monoclinic SnGe₄Se₃Te₂ [Cm, no. 8], neutral Sn on the Te site (3-fold site), cell size N_atoms = 30
functional: PBEsol
mean radial shift ⟨Δr⟩ of the defect's first neighbours (negative if inward): -0.103 Å
displacement d_max of the most displaced host atom: 0.155 Å

monoclinic strontium bismuth oxide (Sr₄Bi₂O) [P2₁/m, no. 11], neutral vacancy on the Sr sublattice (site 3 of 3), cell size N_atoms = 28
functional: HSE06
mean radial shift ⟨Δr⟩ of the defect's first neighbours (negative if inward): 0.491 Å
displacement d_max of the most displaced host atom: 0.748 Å